First-principles data

## antipolar Pbca-ZrO₂ with 6.25% of the host cations replaced by lanthanum and 3.12% by tungsten, cell and ions relaxed to zero stress, single Zr₂₉La₂WO₆₄ SQS cell
r²SCAN results
remark: not checked against measurements
ΔE relative to the polar Pca2_1 phase: -9.0 meV per formula unit

## monoclinic HfO₂ of space group P21/c doped with Al (6.25% of cation sites) and Gd (6.25% of cation sites), compensated by vacancies on 3.12% of O sites, cell and ions relaxed to zero stress, single Hf₂₈Al₂Gd₂O₆₂ SQS cell
HSE06 on r²SCAN+rVV10 geometries results
remark: not checked against measurements; the polar phase is strongly distorted
ΔE relative to the polar Pca2_1 phase: -52.2 meV per formula unit